orthorhombic LaGaO3, strontium dopant on a lanthanum site, 1 in 8 by r2SCAN => M_tot per cell 0.999 μB, maximum local spin moment 0.056 μB
Cs4Au2AsBi (Amm2, orthorhombic), germanium dopant on a bismuth site, 1 in 4 by PBEsol => M_tot per cell 1 μB, maximum local spin moment 0.191 μB
CuTiO3 (P-1, triclinic), fluorine dopant on an oxygen site (site 3 of 3), 1 in 18 by r2SCAN (remark: doubtful) => M_tot per cell 0.360 μB, maximum local spin moment 0.622 μB
Cs4AuHCl2 (P2/m), Se substituting for Cl (site 1 of 2), 1 in 8 by LDA => M_tot per cell 1 μB
NaHCN2 (Pbcm), neutral N-on-C antisite, 40-atom cell by LDA => M_tot per cell 1 μB, maximum local spin moment 0.580 μB
ordered Ga0.25Al0.75N (Cc, monoclinic), zinc dopant on a gallium site, 1 in 4 by LDA (remark: doubtful: the moment doesn't fit the electron count, so bands are partly filled on this k-mesh) => M_tot per cell 0.594 μB, maximum local spin moment 0.160 μB
Ba2V3O9 (P21, monoclinic), molybdenum dopant on a vanadium site (site 2 of 3), 1 in 6 by r²SCAN+D3(BJ)-ATM => M_tot per cell 3 μB, maximum local spin moment 1.222 μB
stannite Cu2ZnGeS4, arsenic dopant on a germanium site, 1 in 5 by PBEsol => M_tot per cell 0.926 μB, maximum local spin moment 0.094 μB
CaMnC2O6 (R-3), Bi substituting for Ca, 1 in 4 by r2SCAN => M_tot per cell 21 μB, maximum local spin moment 4.571 μB
CaScAuTe3 (P21/m), Mn substituting for Sc, 1 in 4 by BEEF-vdW (remark: doubtful: the moment doesn't fit the electron count, so bands are partly filled on this k-mesh) => M_tot per cell 4.354 μB, maximum local spin moment 3.972 μB
chalcopyrite CdSiAs2, gold dopant on a cadmium site, 1 in 10 by WC (remark: doubtful) => M_tot per cell 0.292 μB, maximum local spin moment 0.039 μB
CsCdTlCl6 (P312, trigonal), neutral chlorine vacancy, 27-atom cell by r²SCAN+rVV10 => M_tot per cell 1 μB, maximum local spin moment 0.278 μB
Ta2VO6 (P42/mnm), Se substituting for O (site 2 of 2), 1 in 24 by N12 (remark: not the ground state) => M_tot per cell 12 μB, maximum local spin moment 2.409 μB
rutile SnO2 (P42/mnm, tetragonal), gold dopant on a tin site, 1 in 8 by PBEsol (remark: doubtful) => M_tot per cell 0.469 μB, maximum local spin moment 0.185 μB
LiCa2NSe (P4/mmm), Ge substituting for N, 1 in 8 by r2SCAN => M_tot per cell 1 μB, maximum local spin moment 0.251 μB
VSe (Cmcm), Co substituting for V, 1 in 16 by PBEsol (remark: doubtful) => M_tot per cell 0.140 μB, maximum local spin moment 2.087 μB
Mn2SnF6 (P-31m, trigonal), neutral manganese vacancy, 27-atom cell by PBEsol => M_tot per cell 25 μB, maximum local spin moment 4.233 μB
KNiAu3C6N6 (P312, trigonal), neutral nitrogen-on-carbon antisite defect, 34-atom cell by r²SCAN+rVV10 => M_tot per cell 3 μB, maximum local spin moment 1.704 μB
Fr2HCl (R-3m, rhombohedral), neutral francium self-interstitial, 28-atom cell by r2SCAN (remark: doubtful: the moment doesn't fit the electron count, so bands are partly filled on this k-mesh) => M_tot per cell 0.750 μB, maximum local spin moment 0.014 μB
BaSrPBr (R3m, rhombohedral), neutral strontium vacancy, 28-atom cell by AM05 => M_tot per cell 2 μB, maximum local spin moment 0.209 μB
Be3Zn3SeTe5 (P3m1, trigonal), boron dopant on a beryllium site (site 1 of 3), 1 in 9 by r2SCAN (remark: doubtful) => M_tot per cell 0.249 μB, maximum local spin moment 0.058 μB
ordered Rb0.8K0.2I (Immm, orthorhombic), neutral iodine vacancy (site 1 of 3), 30-atom cell by r²SCAN+rVV10 => M_tot per cell 1 μB, maximum local spin moment 0.025 μB
Fe2CoGa (P4/mmm), neutral N interstitial, 32-atom cell by HSE06 => M_tot per cell 59.7 μB, maximum local spin moment 3.086 μB
TiIrCoGe (I-4m2, tetragonal), neutral titanium-on-germanium antisite defect, 32-atom cell by r2SCAN (remark: doubtful: the moment doesn't fit the electron count, so bands are partly filled on this k-mesh) => M_tot per cell 1.312 μB, maximum local spin moment 0.524 μB